Calculated properties

Ca3Cu3Ga8 [Immm], (121) surface | r2SCAN | surface energy 1.04 J m-2
AgTe3 [Im-3m, cubic], (211) facet | r²SCAN+rVV10 | surface energy 0.42 J m-2
TiCr3Ge2C2 [P3m1, trigonal] | PBEsol | average surface energy γ_avg of the Wulff particle 2.06 J m-2 | dominant facet family's share of the equilibrium crystal shape (ECS) area 36 % | equilibrium crystal shape (ECS) flatness 1 | Wulff shape elongation 1.2 | degree of sphericity of the equilibrium crystal habit 0.94 | energy of formation for a particle 5 nanometres in size -0.161 eV per atom
Cs3Bi7Se12 [Cm] | r²SCAN+rVV10 (remark: with most of the surface rearranged) | dominant facet family's share of the equilibrium crystal shape (ECS) area 23 %
AgGa2AsSe2 [I-4m2, tetragonal] | HSE06 | HSE06 hole complexity factor 0.7 | HSE06 hole effective mass along the lightest direction 0.50 m₀ | m_h* in the heaviest direction (HSE06) 0.72 m₀ | minimum vertical separation between the two highest valence bands near the VBM (HSE06) 0.12 eV | assured p-type complexity factor at the HSE06 level 0.7 | assured HSE06 hole DOS effective mass 0.42 m₀
Pb4GeTeS4 [R-3m, rhombohedral] | r²SCAN+rVV10 | ΔE_f -0.49 eV per atom
In2Ta3Se6 [P-6m2, hexagonal] | r²SCAN+rVV10 | ΔE_f -0.78 eV per atom
NaGa2PSe2 [I-4m2], (001) surface | r²SCAN+rVV10 | VBM depth below vacuum 3.13 eV